Calculated properties

PBEsol + Boltzmann transport run on TaIr (Pmma, No. 51) (remark: the same calculation in r2SCAN missed its lab check; the phonons aren't converged; the lattice has imaginary phonons at 295 K in one or more functionals) finished: EMFP at 295 K, ∥ a (ρλ product / phonon-limited resistivity) = 2.45 nm, b-axis electron mean free path at 295 K, ρλ/ρph = 2.58 nm, electron mean free path λ along c at 295 K, from the ρλ product and the phonon-limited resistivity = 3.71 nm, a-axis electron mean free path at 295 K (current-weighted average) = 2.94 nm, electron mean free path along [010], weighted by contribution to the current, at 295 K = 3.33 nm, electron mean free path along [001], weighted by contribution to the current, at 295 K = 4.25 nm
PBEsol + Boltzmann transport run on Ni3Sn4 (C2/m) (remark: the same calculation in r2SCAN missed its lab check) finished: electron mean free path at 295 K, as ρλ over the phonon-limited resistivity, xx, along a = 11.1 nm, λyy at 295 K from ρλ divided by the phonon-limited resistivity, along b = 11.8 nm, electron mean free path at 295 K (zz), ρλ divided by phonon-limited resistivity = 11.0 nm, electron MFP weighted by current contribution, xx component along a, T = 295 K = 12.2 nm, current-weighted mean free path λyy at 295 K (along b) = 13.0 nm, current-weighted electron mean free path at 295 K, zz = 11.9 nm
RPBE + Boltzmann transport run on Ta3B4 (Immm, No. 71) (remark: the same calculation in r2SCAN missed its lab check) finished: EMFP at 295 K, ∥ a (ρλ product / phonon-limited resistivity) = 10.8 nm, b-axis electron mean free path at 295 K, ρλ/ρph = 10.1 nm, electron mean free path λ along c at 295 K, from the ρλ product and the phonon-limited resistivity = 10.6 nm, a-axis electron mean free path at 295 K (current-weighted average) = 11.4 nm, electron mean free path along [010], weighted by contribution to the current, at 295 K = 10.9 nm, electron mean free path along [001], weighted by contribution to the current, at 295 K = 11.2 nm